At the harmonic transition-state theory on RPBE//rev-vdW-DF2 level, the reaction NH3* → NH2* + H* on Rh(111) precovered with 11.9 F per nm² (1.01 nm² cell) (remark: any barrier to entering the layer is left out) shows a base-10 logarithm of the reaction probability per incident gas molecule at 300 °C, if not blocked by the layer of -15.7.
According to harmonic transition-state theory on RPBE//rev-vdW-DF2, the reaction CH3CH2I* → CH3CHI* + H* on Ru(0001) precovered with 1.3 cod per nm² (1.59 nm² cell, cod: 1,5-cyclooctadiene) (remark: a lower path, on which other bonds change too, may exist; any barrier to entering the layer is left out; may be too fast, as any rise to the separated fragments isn't counted; a reactant or product has no intact minimum; further bonds break past the saddle) has a base-10 logarithm of the reaction probability per incident gas molecule at 300 °C, if not blocked by the layer of -9.8.
At the harmonic transition-state theory on optB88-vdW//rev-vdW-DF2 level, the formation of 2 NH2* from N2H4* on Mo(321) at a precoverage of 3.0 (CH3)3CN nm⁻² (cell cross-section 1.67 nm^2) (remark: the same calculation in rev-vdW-DF2 missed its lab check on clean surfaces' barriers; the layer has a lower arrangement that the search missed; the layer rearranges into a higher form than its reference, and a lower one may exist; the search may have missed a lower arrangement of the layer; any barrier to entering the layer is left out) shows a base-10 logarithm of the reaction probability per incident gas molecule at 300 °C, if not blocked by the layer of 0.0.
At the harmonic transition-state theory on RPBE//rev-vdW-DF2 level, the surface reaction Ir(acac)3(ads) → Ir(acac)2(ads) + acac(ads) on Ir(211) at an initial H coverage of 5.5 nm⁻² (1.82 nm² cell, acac: acetylacetonate) (remark: any barrier to entering the layer is left out; DFT didn't follow the whole path; may be too fast, as any rise to the separated fragments isn't counted) shows a base-10 logarithm of the reaction probability per incident gas molecule at 300 °C, if not blocked by the layer of -29.9.